DFT results

With r2SCAN on HSE06 geometries, we obtain for a nearest-neighbor H_i–Mg_Hf pair in ferroelectric orthorhombic HfO2 (charge 0, spin 1/2, about C1 symmetry, nucleus: O with 3 Hf at 2.02 to 2.21 Å, 2.6 Å from the atom with the most spin) (remark: this charge is never the stable one; the electron may be partly the host's own; in a test radical the isotropic part was over 25% off the all-electron value) an isotropic hyperfine parameter a for ¹⁷O of -16.7 MHz and a ¹⁷O dipolar hyperfine coupling T (A∥ = a_iso + 2T) of -14.4 MHz.
Calculations on N on O's site next to N on O's site in theta-Al2O3 (C2/m) (charge -1, spin 1/2, on the O site with 3 Al at a mean 1.79 Å and the O site with 3 Al at a mean 1.79 Å, about C2h symmetry, nucleus: O with 3 Al at 1.75 to 1.90 Å, 2.81 Å from the atom with the most spin, mean of 4 alike) with r2SCAN on HSE06 geometries (remark: this charge is never the stable one; in a test radical the isotropic part was over 25% off the all-electron value) yield an isotropic hyperfine parameter a for ¹⁷O of -1.53 MHz and a ¹⁷O dipolar hyperfine coupling T (A∥ = a_iso + 2T) of -1.13 MHz.